Sn3GeSi2 (space group C222) / r2SCAN / electron effective mass m*: 0.12 m_0